Pnma LaAsTe(101)/Fm-3m SrSe(100) junction by r2SCAN+rVV10 -> work of separation per unit area 0.419 J/m2, minimum atom–atom distance between film and substrate 3.18 Å, interface dipole 0.539 eV